Calculated properties

- Pu₂BiCs₃Te₆ in C2/m: HSE06 theoretical Eg^dir 2.26 eV
- Cu₄Dy₄Rb₂S₉ in C2/m: r2SCAN energy separation between the two highest valence bands 0.01 eV
- LaY3Cu2 in P4/mmm: r2SCAN ratio of absorption cross-section to particle volume for a small sphere suspended in water at wavelengths of 400 to 700 nm 27 μm²/μm³, ratio of absorption cross-section to particle volume for a small sphere suspended in water at wavelengths of 700 to 1350 nm 5.1 μm²/μm³
- SnNb₂ in I4/mmm: r2SCAN (remark: metallic, and in good metals electrons carry most of the heat) κel at room temperature from the Wiedemann–Franz relation 32 W m-1 K-1, Pugh's ductility index (B/G) 1.92, vl 5.59 km/s, shear wave velocity 3.10 km/s, Debye-averaged speed of sound 3.45 km/s, Debye temperature (ΘD) 384 K, minimum lattice thermal conductivity 0.92 W m-1 K-1
- AgNiAuF6 in P-31c: r2SCAN+U EFG tensor eigenvalue Vzz for F -11.3 ×10²¹ V/m², EFG asymmetry (F) 0.91
- NiFeMn₂ in I4̄m2: r2SCAN free-carrier plasma energy without interband screening 4.37 eV, minimum unscreened plasma energy over polarizations 4.05 eV, energy of the lowest-lying plasmon 12.37 eV, solar-weighted absorptance of an optically thick sample 42 %, light transmittance τv of a 10 nm layer 17 %, spectral width of the hyperbolic regime 0.00 eV
- Tl₂Mg(SO₄)₂·6H₂O in P2₁/c: r2SCAN V/N 10.9 Å^3/atom
- AlCrNbO6 in P42nm: r2SCAN+U DOS effective mass md* of the conduction band 7.2 m_e, effective density of states for electrons at room temperature 4.9e+20 per cm³, energy separation to the next conduction band of the same spin 0.00 eV, E_CBM(opposite spin) − E_CBM 1.68 eV, mh 2.3 m_e, hole density-of-states effective mass 1.9 m_e